Formula, Space group, Case, Functional, Remark, Surface energy per unit area [J m⁻²]
Ti4GdC2O4, "Cmcm, no. 63", (001) surface, r2SCAN, -, 1.85
CuNi5Ge2, "I4/mmm, no. 139", "(112) surface, no spin", r2SCAN, -, 1.90
Al3CuPN5, "C222_1, no. 20", (051) surface, r2SCAN, -, 2.51
Al2Ni3Si3, "Pmmn, no. 59", "(100) surface, no spin", r2SCAN, -, 1.65
sodium bismuth sulfide (NaBiS2), "P4_12_12, no. 92", (001) surface, r2SCAN, -, 0.29
InLi2BS3, "Pnma, no. 62", (111) surface, r2SCAN+rVV10, perhaps lowered by a distortion, 0.34
Li3B13N13, "Pm, no. 6", (201) surface, r2SCAN+rVV10, -, 0.37
ZrCu2Zn, Fm-3m, (311) surface, r2SCAN, -, 1.89
In6Ir3Te, "Fmm2, no. 42", (011) surface, r2SCAN, -, 0.96
ZnCu4Si2S7, "Cc, no. 9", (130) surface, r2SCAN, -, 0.46
tantalum monoxide (TaO), "Pm-3m, no. 221", (221) surface, r2SCAN, -, 2.55
(C16H17ONSe)(C16H17O2N), "P1, no. 1", (1-10) surface, r2SCAN+D4, -, 0.11
silicon dicarbodiimide (Si(CN2)2), "P-4n2, no. 118", (212) surface, r2SCAN, perhaps lowered by a distortion, 1.27
NiTh, "Cmcm, no. 63", (101) surface, r2SCAN, -, 1.14
Mo2GeB2, P4/mbm, (211) surface, r2SCAN, -, 1.42
TiHf8ScN12, "C2/m, no. 12", (11-2) surface, LDA, -, 2.09
Pd3Pb3Bi4, R-3, (11-20) surface, r2SCAN+rVV10, -, 0.61
AlMnZr, "Cmcm, no. 63", (100) surface, r2SCAN, -, 1.91
Mg2CrN3, P-1, (-111) surface, r2SCAN, -, 0.80
MnMg2N2, "Ibca, no. 73", (011) surface, r2SCAN+rVV10, may be polar, 1.69
AgLu7Ge4O20, "P-1, no. 2", (10-2) surface, r2SCAN, perhaps lowered by a distortion, 0.98
MgInSnAs3, Imm2, (001) surface, r2SCAN+rVV10, may be polar, 0.82
BiCuS2, Pnma, (001) surface, r2SCAN+D4, -, 0.38
CdY2Se4, "Pnma, no. 62", (010) surface, r2SCAN+rVV10, -, 0.75